{"compound": "BaBiAlS4", "space_group": "P21/m", "method": "r²SCAN+rVV10", "remark": "elastically unstable", "calculated density [g/cm3]": 4.63}
{"compound": "tetragonal calcium manganese palladium arsenide Ca2MnPd3As4", "space_group": "#115", "method": "DFT-r2SCAN", "nearest-neighbour bond length d(Pd–As) [angstrom]": 2.47, "nearest-neighbour bond length d(Mn–As) [angstrom]": 2.58, "nearest-neighbour bond length d(Ca–As) [angstrom]": 3.21}
{"compound": "monoclinic tin molybdenum fluoride Sn3MoF9", "space_group": "#9", "method": "r²SCAN+U", "fully spin-polarised energy range at the top of the valence band [eV]": 0.62, "spin splitting between the conduction band edges [eV]": 0.00}
{"compound": "orthorhombic manganese tantalum niobium sulfide MnTa2NbS8", "space_group": "#25", "method": "r²SCAN+rVV10", "normalized volume derivative of the magnetic moment, (V/M)(dM/dV)": 0.76, "incompressibility K [GPa]": 38.0}
{"compound": "Cs3In2F9", "space_group": "P-3m1", "method": "DFT-HSE06", "theoretical E_gap [eV]": 6.2}
{"compound": "triclinic ScPSe2S2", "space_group": "#2", "method": "r²SCAN+rVV10", "bulk modulus B0 [GPa]": 25}
{"compound": "rhombohedral sodium magnesium neptunium nitride Na4MgNp3N8", "space_group": "#166", "method": "DFT-r2SCAN", "average volume of sodium atoms by Bader partitioning [Å3]": 8.8, "average volume of magnesium atoms by Bader partitioning [Å3]": 5.6, "average volume of neptunium atoms by Bader partitioning [Å3]": 15.3, "average volume of nitrogen atoms by Bader partitioning [Å3]": 16.9}
{"compound": "cubic europium osmium oxide Eu4Os6O19", "space_group": "#197", "method": "DFT-r2SCAN", "atomic volume [A^3/atom]": 13}
{"compound": "orthorhombic thallium protactinium tungsten oxide TlPaWO6", "space_group": "#74", "method": "DFT-r2SCAN", "number of 6s electrons per thallium atom in filled states": 1.9, "occupied Tl 6s band center relative to the valence band maximum [eV]": -3.47, "number of 6p electrons per thallium atom in filled states": 0.4, "occupied Tl 6p band center relative to the valence band maximum [eV]": -2.46, "number of 6d electrons per protactinium atom in filled states": 1.6, "occupied Pa 6d band center relative to the valence band maximum [eV]": -3.18}
{"compound": "Na4CdTeO6", "space_group": "C2", "method": "DFT-r2SCAN", "r2SCAN gap without SOC [eV]": 2.59}
{"compound": "rhombohedral barium cerium chromium sulfide Ba3CeCrS6", "space_group": "#167", "method": "r²SCAN+rVV10", "fully spin-polarised energy range at the top of the valence band [eV]": 1.82, "spin splitting between the conduction band edges [eV]": 0.06}
{"compound": "monoclinic RbAm2SbS8", "space_group": "#8", "method": "r²SCAN+rVV10", "bare plasma frequency ωpl [eV]": 0.68, "vF,rms [×10⁵ m/s]": 1.17, "product of resistivity and mean free path [×10⁻¹⁶ Ω m²]": 142, "min. plasma freq. [eV]": 0.35, "largest intraband plasma frequency [eV]": 0.84, "resistivity–mean free path product along the best axis [×10⁻¹⁶ Ω m²]": 96.6}
{"compound": "monoclinic Ta4Nb2C3P3", "space_group": "#15", "method": "DFT-r2SCAN", "formation enthalpy [eV/atom]": -0.9}
{"compound": "orthorhombic BiCl2F", "space_group": "#71", "method": "DFT-HSE06", "theoretical minimum direct band gap [eV]": 4.05, "theoretical band gap with SOC [eV]": 2.76, "theoretical minimum direct band gap with spin-orbit coupling [eV]": 3.15}
{"compound": "tetragonal sodium copper americium fluoride NaCu2AmF8", "space_group": "#97", "method": "r²SCAN+U", "number of 3d electrons per copper atom in filled states": 9.1, "occupied Cu 3d band center relative to the valence band maximum [eV]": -4.75, "number of 6d electrons per americium atom in filled states": 0.9, "occupied Am 6d band center relative to the valence band maximum [eV]": -5.58, "number of 5f electrons per americium atom in filled states": 6.1, "occupied Am 5f band center relative to the valence band maximum [eV]": -0.38}
{"compound": "rhombohedral potassium manganese uranium oxide K2MnU3O12", "space_group": "#166", "method": "r²SCAN+U", "nearest-neighbour bond length d(Mn–O) [angstrom]": 1.88, "nearest-neighbour bond length d(U–O) [angstrom]": 1.98, "nearest-neighbour bond length d(K–O) [angstrom]": 3.20}